Computed values

HfSe₂Te₂Zr (#164), m/n superlattice, m = 2, n = 2 by LAK -> density of states within about 0.4 eV of the Fermi level 0.145 states/eV per atom
Ag₂HfTi (#11), m/n superlattice, m = 2, n = 2 by MACE-MPA-0 (machine-learned potential) (remark: doubtful: it relaxed to a cell whose proportions differ from the given one's by over 8%) -> volume 18.9 Å³/atom
Ag₂CuNi (#35), m/n superlattice, m = 2, n = 2 by PBEsol -> density of states within about 0.4 eV of the Fermi level 0.663 states/eV per atom
AlGaNiPt₂Ti (#25), m/n superlattice, m = 2, n = 2 by HSE06 -> density of states within about 0.4 eV of the Fermi level 0.491 states/eV per atom
AuNi₂Pd₂ (#47), m/n superlattice, m = 1, n = 1 by MS-B86bl -> density of states within about 0.4 eV of the Fermi level 0.910 states/eV per atom, spin polarisation near the Fermi level -58.33 %, largest spin moment on one atom 0.947 μB
CdGa₂Ti (#123) by mBEEF -> volume 16.5 Å³/atom
Co₂Ir₄MoTa (#6), m/n superlattice, m = 1, n = 1 by PET-OMat-S (machine-learned potential) -> elastic Debye temperature 411.5 K
Ca₂O₃V (#164) by HSE12s (remark: not the ground state) -> largest spin moment on one atom 2.469 μB
MoN₂Nb (#194) by PET-OMat-S (machine-learned potential) -> formation energy -0.79 eV/atom
MnNiSeS (P-4m2), 4 + 4 superlattice by r²SCAN+rVV10 (remark: doubtful: differences from other cells or methods may come from unequal k-meshes, smearings or other settings) -> density of states within about 0.4 eV of the Fermi level 0.640 states/eV per atom
In₄PtRh (#59), m/n superlattice, m = 2, n = 2 by r2SCAN -> density 9.720 g/cm³, mean distance to the nearest neighbour 2.737 Å, lattice constant a 4.517 Å, lattice constant b 6.374 Å, lattice constant c 8.987 Å, mean distance from Rh to its 8 nearest neighbours 2.740 Å
SrCaIr2O6 (Amm2), 1 + 1 superlattice by OFR2 -> density of states within about 0.4 eV of the Fermi level 0.496 states/eV per atom
BaCa₄SeSrTe₅ (#12), m/n superlattice, m = 2, n = 2 by HSE06 -> volume 34.0 Å³/atom
Hf₃Ir₂Ru₄Zr₃ (#123), m/n superlattice, m = 1, n = 1 by r2SCAN -> volume 17.3 Å³/atom
Cd₂Hg₂SeTe₃ (#156), m/n superlattice, m = 2, n = 2 by SevenNet-l3i5+D3(BJ) (machine-learned potential) -> formation energy -0.26 eV/atom
SnGeSe4 (P2221), 4 + 4 superlattice by DD-PBE0 -> onset of strong absorption (10 per μm) 2.708 eV, reflectance at 589 nm 23.85 %, refractive index at 589 nm 2.909, extinction coefficient at 589 nm 0.000, refractive index at 193 nm 1.783, extinction coefficient at 193 nm 1.692
GaMoRh₂ (#139) by RPA@r²SCAN (remark: doubtful: it includes the strain energy of another functional's geometry) -> formation energy -0.34 eV/atom
CuHfPdRu (#123), m/n superlattice, m = 2, n = 2 by TM -> volume 14.7 Å³/atom
CMgZn (#216), m/n superlattice, m = 1, n = 1 by mTASK -> hole mass (harmonic mean over directions) 0.209 m_e
Co₂CuPdPtSi (#25), m/n superlattice, m = 1, n = 1 by PBEsol+DMFT -> largest lasting moment of a d shell in the paramagnet 1.027 μB, largest instantaneous moment of a d shell 1.626 μB, mass enhancement of the quasiparticles 2.822
C₂GaInV₄ (#164), m/n superlattice, m = 2, n = 2 by SCAN+rVV10 -> density of states within about 0.4 eV of the Fermi level 0.606 states/eV per atom
Ge₂HfNbPt₂ (#31) by PET-MAD-S 1.6 (machine-learned potential) -> formation energy -0.78 eV/atom
AuPSr (#119) by HSE06 (remark: doubtful: it includes the strain energy of another functional's geometry) -> formation energy -0.88 eV/atom
CoRu₂Sb (#123) by HSE06 (remark: not the ground state) -> calculated band gap 0.00 eV
C₂InLu₆Pb (#123), m/n superlattice, m = 2, n = 2 by r2SCAN -> formation energy -0.74 eV/atom
ClH₂I₃LuY (#156), m/n superlattice, m = 1, n = 1 by r²SCAN+rVV10 -> electron effective mass 0.93 m_e
wurtzite aluminum nitride (#186) by DD-RSH-CAM -> calculated band gap 6.41 eV [measured: band gap = 6.3 eV (direct)]
CoGe₂NiZr₂ (#26), m/n superlattice, m = 1, n = 1 by PBEsol -> bulk modulus 170 GPa
GePoS (#11) by rev-vdW-DF2 -> calculated band gap 0.00 eV
Ag₄AuPt (#164), m/n superlattice, m = 1, n = 1 by EAM (force field) -> shear modulus (Hill average) 37.85 GPa, Young's modulus (Hill average) 103.4 GPa, elastic constant C11 213.7 GPa, elastic constant C12 116.6 GPa, elastic constant C13 85.66 GPa, elastic constant C33 168.0 GPa
InNi₄Y (#216) by PET-OMat-S (machine-learned potential) -> bulk modulus 130 GPa
FeCl2, sheet, two layers, parallel, Cl over Cl by HSEsol (remark: doubtful: the run may have ended in a false, metastable or unconverged electronic or spin state) -> largest spin moment on one atom 3.658 μB